Formula & Space group & Case & Functional & Result \\
\hline
hexagonal Cu$_5$Si & P$\bar{6}$2m & - & vdW-DF3-opt2 & density of states within about 0.2 eV of the Fermi energy 0.314 states/eV per atom \\
tetragonal Sc$_2$ZnAl & P4/mmm & - & PBEsol & density of states within about 0.2 eV of the Fermi energy 0.627 states/eV per atom; Fermi-surface average of v$_F$ 3.461 10⁵ m/s; Hill shear modulus 48.64 GPa; E$_{Hill}$ 122.1 GPa; c$_{11}$ 111.8 GPa; c$_{12}$ 65.13 GPa \\
Pt5Cu & Cmmm & - & LDA & density of states within about 0.2 eV of the Fermi energy 1.033 states/eV per atom \\
cubic Mg$_2$ScAg & F$\bar{4}$3m & - & r2SCAN+SOC & density of states within about 0.2 eV of the Fermi energy 0.547 states/eV per atom; Fermi-surface average of v$_F$ 4.315 10⁵ m/s \\
tetragonal CuNiSn & P4/nmm & - & LDA & density of states within about 0.2 eV of the Fermi energy 0.580 states/eV per atom \\
Ti2TaN3 & I4/mmm & - & SOGGA & density of states within about 0.2 eV of the Fermi energy 0.410 states/eV per atom \\
AlHf2Ti & P4/mmm & - & r²SCAN & density of states within about 0.2 eV of the Fermi energy 1.051 states/eV per atom; Fermi-surface average of v$_F$ 3.209 10⁵ m/s \\
cubic VTi$_3$ & Fm$\bar{3}$m & - & r²SCAN & density of states within about 0.2 eV of the Fermi energy 1.291 states/eV per atom; Fermi-surface average of v$_F$ 2.962 10⁵ m/s; spin polarization near E$_F$ -15.79 %; largest atomic spin magnetic moment 1.915 Bohr magnetons \\
tetragonal YAu$_5$As & P4/mmm & in the YPt$_5$As lattice & HSE06 & density of states within about 0.2 eV of the Fermi energy 0.332 states/eV per atom \\
Ta2Nb2CN & P3m1 & -1% biaxial strain in the (0001) plane & r²SCAN & density of states within about 0.2 eV of the Fermi energy 0.384 states/eV per atom; total energy per atom referenced to zero strain 4.118 meV atom⁻¹; ⟨σ$_∥$⟩ (tension positive) -4.858 GPa \\
triclinic ScO$_2$ & P$\bar{1}$ & [001] axis strained uniaxially by +1% & r2SCAN+D3(BJ) & density of states within about 0.2 eV of the Fermi energy 0.309 states/eV per atom; total energy per atom referenced to zero strain 0.468 meV atom⁻¹; σ (uniaxial, tension positive) 1.420 GPa \\
Pb2NH & P-3m1 & - & mTASK & density of states within about 0.2 eV of the Fermi energy 0.104 states/eV per atom \\
Cr4Zn & I4/m & - & r2SCAN+rVV10 & density of states within about 0.2 eV of the Fermi energy 0.778 states/eV per atom \\
hexagonal Ti$_4$PdInC$_2$ & P$\bar{6}$m2 & - & SCAN & density of states within about 0.2 eV of the Fermi energy 0.663 states/eV per atom \\
hexagonal TiCu$_2$ & P6/mmm & - & LDA & density of states within about 0.2 eV of the Fermi energy 0.697 states/eV per atom; Fermi-surface average of v$_F$ 4.092 10⁵ m/s; Hill shear modulus 68.11 GPa; E$_{Hill}$ 180.1 GPa; c$_{11}$ 300.3 GPa; c$_{12}$ 135.7 GPa \\
monoclinic Nb$_2$S$_5$ & C2/m & - & LDA & density of states within about 0.2 eV of the Fermi energy 0.093 states/eV per atom \\
monoclinic TiTa$_4$Mo & C2/m & +1.5% strain along [100], no Poisson relaxation & HSE06 & density of states within about 0.2 eV of the Fermi energy 0.924 states/eV per atom; total energy per atom referenced to zero strain 3.590 meV atom⁻¹; σ (uniaxial, tension positive) 4.368 GPa \\
hexagonal VO$_2$ & P6$_3$/mmc & - & rVV10 & density of states within about 0.2 eV of the Fermi energy 0.528 states/eV per atom; spin polarization near E$_F$ -69.66 %; largest atomic spin magnetic moment 0.518 Bohr magnetons \\
cubic Ti$_2$TaCd & Fm$\bar{3}$m & - & rev-vdW-DF2 & density of states within about 0.2 eV of the Fermi energy 1.176 states/eV per atom; Fermi-surface average of v$_F$ 2.569 10⁵ m/s \\
tetragonal CuNiP & P4/nmm & - & r²SCAN & density of states within about 0.2 eV of the Fermi energy 0.615 states/eV per atom; Drude ħω_p (rms average over x, y and z) 5.787 eV; in-plane Drude plasma frequency 5.987 eV; c-axis unscreened plasma energy 5.364 eV; direction-averaged ρλ 7.720 10⁻¹⁶ Ω m²; basal-plane ρλ 7.164 10⁻¹⁶ Ω m² \\
tetragonal TiIr$_2$Zn & P4/mmm & - & r²SCAN & density of states within about 0.2 eV of the Fermi energy 0.129 states/eV per atom; Drude ħω_p (rms average over x, y and z) 2.802 eV; in-plane Drude plasma frequency 2.468 eV; c-axis unscreened plasma energy 3.372 eV; direction-averaged ρλ 40.68 10⁻¹⁶ Ω m²; basal-plane ρλ 50.86 10⁻¹⁶ Ω m² \\
cubic PdSnSb & F$\bar{4}$3m & - & PBEsol & density of states within about 0.2 eV of the Fermi energy 0.586 states/eV per atom; Fermi-surface average of v$_F$ 7.366 10⁵ m/s \\
rhombohedral Ga$_2$TeSe & R$\bar{3}$m & [11$\bar{2}$0], [1$\bar{1}$00] shear strain component = +3% & PBEsol & density of states within about 0.2 eV of the Fermi energy 0.399 states/eV per atom; Fermi-surface average of v$_F$ 9.519 10⁵ m/s; total energy per atom referenced to zero strain 1.848 meV atom⁻¹; shearing stress (τ) 0.833 GPa \\
HfNi6Al & P-6m2 & - & r2SCAN+rVV10 & density of states within about 0.2 eV of the Fermi energy 0.931 states/eV per atom \\
tetragonal Ni$_2$CuSn & I4/mmm & (001) in-plane biaxial strain of -2% & r2SCAN+rVV10 & density of states within about 0.2 eV of the Fermi energy 0.452 states/eV per atom; Fermi-surface average of v$_F$ 5.914 10⁵ m/s; total energy per atom referenced to zero strain 3.225 meV atom⁻¹; ⟨σ$_∥$⟩ (tension positive) -2.974 GPa \\
tetragonal Au$_2$Zn & I4/mmm & - & PBEsol & density of states within about 0.2 eV of the Fermi energy 0.255 states/eV per atom; Fermi-surface average of v$_F$ 11.76 10⁵ m/s \\
Zr4GeSi & I422 & - & HSE06 & density of states within about 0.2 eV of the Fermi energy 0.398 states/eV per atom \\
tetragonal HfIn$_2$Ga & I$\bar{4}$m2 & - & HSE06 & density of states within about 0.2 eV of the Fermi energy 0.264 states/eV per atom; Fermi-surface average of v$_F$ 8.644 10⁵ m/s; Hill shear modulus 50.16 GPa; E$_{Hill}$ 127.0 GPa; c$_{11}$ 139.8 GPa; c$_{12}$ 90.47 GPa \\
tetragonal HfZrMoCo & P4mm & - & r2SCAN+SOC & density of states within about 0.2 eV of the Fermi energy 0.842 states/eV per atom; largest atomic spin magnetic moment 1.275 Bohr magnetons; largest single-atom μ$_{orb}$ (magnitude) 0.059 Bohr magnetons \\
tetragonal Ru$_2$Ga$_3$ & I4/mmm & - & OFR2 & density of states within about 0.2 eV of the Fermi energy 0.385 states/eV per atom \\
B2 RuSi & - & [110], [001] shear strain component = +1.12% & HSE06 & density of states within about 0.2 eV of the Fermi energy 0.127 states/eV per atom; total energy per atom referenced to zero strain 0.418 meV atom⁻¹; shearing stress (τ) 0.992 GPa \\
W2CSe2 & R-3m & - & r2SCAN+D3(BJ)+SOC & density of states within about 0.2 eV of the Fermi energy 0.327 states/eV per atom \\